Ga-N bond breaking by NH3(aq) in GaN modeled as a Ga(OH)2(H2O)-NHGa(OH)2(H2O) cluster (3 further explicit waters, etchant at 1 mol/L, a path on which the metal first binds the new group) was studied in ωB97M-V/C-PCM//B3LYP-D4 (remark: this method missed its lab check; includes the metal's uptake of water; the metal may hold too few waters; forms with a further bridge, which can be much lower, were left out), where its Gibbs free energy change from the separated reactants to the bond-intact intermediate bearing a new non-water ligand on the metal center at 25 °C equals -24.6 kJ mol⁻¹.

aqueous silicon–hydrogen bond oxidation in the SiH(SiH3)F–H cluster model of Si with HO2⁻ as the oxidant (3 further explicit waters, etchant at 1 mol/L, multistep oxidation) was studied in ωB97M-V/C-PCM//B3LYP-D4 (remark: this method missed its lab check), where its ΔGIM relative to the sum of the isolated reactants (adduct intermediate, T = 25 °C) equals -42.2 kJ mol⁻¹ and its relative free energy of the product complex (PC) at 25 °C, with the sum of the isolated reactants set to zero equals -458.6 kJ mol⁻¹.

Within ωB97M-V/SMD//B3LYP-D4, the aqueous cleavage of the Si-O bond of Si-OH at a corner of the cage Si4O6, whose other corners bear H (a cluster model of SiO2) by F⁻ (3 further explicit waters, etchant at 1 mol/L, associative path) (remark: this method missed its lab check) is found to have a ΔGIM relative to the sum of the isolated reactants (adduct intermediate, T = 25 °C) of -1.9 kJ mol⁻¹, a ΔG_TS2 (Si-O breaking + H transfer, T = 25 °C, relative to the free reactants) of 108.4 kJ mol⁻¹ and a relative free energy of the product complex (PC) at 25 °C, with the sum of the isolated reactants set to zero of 105.5 kJ mol⁻¹.

the aqueous cleavage of the Si-O bond of SiH-O at a corner of the cage Si4O6, whose other corners bear H (a cluster model of hydrogen silsesquioxane) by H3PO4 (3 further explicit waters, etchant at 1 mol/L, associative path) was studied in PBE0-D3(BJ)/SMD//B3LYP-D4 (remark: this method missed its lab check), where its ΔGIM relative to the sum of the isolated reactants (adduct intermediate, T = 25 °C) equals 24.3 kJ mol⁻¹.

Within LC-ωPBE-D3(BJ)/SMD//B3LYP-D4, the Si-Si bond of SiF-Si at a corner of an H-terminated ten-atom silicon cluster (a (111) surface model), oxidized by the HO2⁻ anion in water (3 further explicit waters, etchant at 1 mol/L, multistep oxidation) (remark: this method missed its lab check) is found to have a free energy ΔG_int at 25 °C of the reaction intermediate prior to bond scission relative to the free reactants of 18.9 kJ mol⁻¹ and a Gibbs free energy of TS2 (Si–O formation, Si–Si and O–O cleavage, H transfer) relative to the separated reactants at 25 °C of 67.3 kJ mol⁻¹.

Hf–N bond cleavage in Hf(OH)3-NHHf(OH)3 (a cluster model of an oxidized hafnium nitride surface) by HF in aqueous solution (3 further explicit waters, etchant at 1 mol/L, a path on which the metal first binds the new group) was studied in PBE0-D3(BJ)/SMD//B3LYP-D4 (remark: this method missed its lab check; includes the metal's uptake of water; the metal may hold too few waters; forms with a further bridge, which can be much lower, were left out), where its Gibbs free energy change from the separated reactants to the bond-intact intermediate bearing a new non-water ligand on the metal center at 25 °C equals -184.6 kJ mol⁻¹.

Within ωB97M-V/C-PCM//B3LYP-D4, the reaction of the F⁻ anion with Si(OSiH3)2Cl–OSiH3 (model compound for SiO2) that cleaves the Si–O linkage in water (3 further explicit waters, etchant at 1 mol/L, associative path) (remark: this method missed its lab check) is found to have a ΔGIM relative to the sum of the isolated reactants (adduct intermediate, T = 25 °C) of -7.9 kJ mol⁻¹ and a relative free energy of the product complex (PC) at 25 °C, with the sum of the isolated reactants set to zero of -6.8 kJ mol⁻¹.

Ga-N bond breaking by HF(aq) in GaN modeled as a GaCl2(H2O)-NH2 cluster (3 further explicit waters, etchant at 1 mol/L, a path on which the metal first binds the new group) was studied in LC-ωPBE-D3(BJ)/SMD//B3LYP-D4 (remark: this method missed its lab check; includes the metal's uptake of water; the metal may hold too few waters), where its Gibbs free energy change from the separated reactants to the bond-intact intermediate bearing a new non-water ligand on the metal center at 25 °C equals 13.3 kJ mol⁻¹ and its ΔG_TS2 (Ga-N breaking + H transfer, T = 25 °C, relative to the free reactants) equals 48.2 kJ mol⁻¹.

Within LC-ωPBE-D3(BJ)/SMD//B3LYP-D4, silicon–bromine bond cleavage by HF in aqueous media on a halogen-etched silicon surface modeled as a Si(SiH3)3–Br cluster (6 further explicit waters, etchant at 1 mol/L, associative path) (remark: this method missed its lab check) is found to have a ΔGIM relative to the sum of the isolated reactants (adduct intermediate, T = 25 °C) of 2.0 kJ mol⁻¹ and a relative free energy of the product complex (PC) at 25 °C, with the sum of the isolated reactants set to zero of -16.4 kJ mol⁻¹.